DFT results

Formula & Symmetry & expt. & Theory & Result \\
\hline
C$_{13}$H$_{17}$N$_5$OS$_2$Zn & P$\bar{1}$ & - & r2SCAN+rVV10 & average Bader charge of Zn 1.31 e; average Bader charge of C 0.33 e; average Bader charge of O -1.16 e; average Bader charge of N -1.34 e; average Bader charge of H 0.11 e; average Bader charge of S 0.19 e \\
AlRh$_2$O$_6$ & P4$_2$/mnm & - & r2SCAN & Al 3p projected DOS at the Fermi level (states/eV per Al atom) 0.013; Rh 4d projected DOS at the Fermi level (states/eV per Rh atom) 0.64; O 2p projected DOS at the Fermi level (states/eV per O atom) 0.25 \\
Ti$_3$IrPd$_2$ & P4/mmm & - & r2SCAN & DOS at E$_F$ with SOC 0.91 per eV per atom \\
ZrCuAu$_2$ & Pmmn & - & r2SCAN & first-neighbor distance r(Cu–Au) 2.77 Å; first-neighbor distance r(Zr–Au) 2.79 Å \\
Ra3YbNb2O9 & P-3m1 & - & HSE06 & calculated minimum vertical gap between the valence and conduction bands 0.66 eV \\
BaPd$_4$Ag$_8$ & I4/mmm & - & r2SCAN & size of the Pd NMR quadrupolar coupling C$_Q$ 98.7 MHz; highest ν$_{NQR}$(Pd) 26.1 MHz \\
Ba$_2$Pt$_3$Sn$_4$Ge & P$\bar{4}$m2 & - & r2SCAN & occupation n_5p per Sn atom 2.8; Sn 5p-band center vs. E$_F$ (occupied states) -3.13 eV; occupation n_4s per Ge atom 1.6; Ge 4s-band center vs. E$_F$ (occupied states) -8.19 eV; occupation n_4p per Ge atom 2.9; Ge 4p-band center vs. E$_F$ (occupied states) -3.46 eV \\
ilmenite cadmium metastannate & R$\bar{3}$ & CdSnO3 (phase not stated): bulk modulus 185 GPa & r2SCAN & slope of E$_g$ versus pressure 34.0 meV/GPa; calculated band gap volume deformation potential -5.01 eV; calculated volume deformation potential of the minimum direct band gap -4.94 eV; B 147 GPa \\
Pd4AgP & C2/c & - & r2SCAN & average Bader charge of Pd -0.10 e; average Bader charge of Ag 0.10 e; average Bader charge of P 0.30 e \\
NbRhIrZn & F-43m & - & r2SCAN & ratio of absorption cross-section to particle volume for a small sphere suspended in water at wavelengths of 400 to 700 nm 6.8 μm²/μm³; ratio of absorption cross-section to particle volume for a small sphere suspended in water at wavelengths of 700 to 1350 nm 4.7 μm²/μm³ \\
Hf$_4$PdAg & P4/mmm & - & r2SCAN & average Bader charge of Pd -1.49 e; average Bader charge of Ag -1.15 e \\
CuFeBr2Cl2 & P1 & - & r2SCAN+U+rVV10 & occupation n_3p per Cl atom 5.5; occupied Cl 3p band center relative to the valence band maximum -3.52 eV \\
AsCl6InK2 & R3, No. 146 & - & HSE06 & calculated E$_{gap}$ 1.63 eV \\
LaAl$_3$Ge$_2$ & P6$_3$/mmc & - & r2SCAN & ratio of absorption cross-section to particle volume for a small sphere suspended in water at wavelengths of 400 to 700 nm 9.7 μm²/μm³; ratio of absorption cross-section to particle volume for a small sphere suspended in water at wavelengths of 700 to 1350 nm 3.1 μm²/μm³ \\
Ba$_3$Au$_4$Si$_4$ & C2/m & - & r2SCAN & ratio of absorption cross-section to particle volume for a small sphere suspended in water at wavelengths of 400 to 700 nm 25 μm²/μm³; ratio of absorption cross-section to particle volume for a small sphere suspended in water at wavelengths of 700 to 1350 nm 6.4 μm²/μm³ \\
VPd$_9$In$_2$ & P4/mmm & - & r2SCAN & occupation n_5p per In atom 1.9; In 5p-band center vs. E$_F$ (occupied states) -3.69 eV \\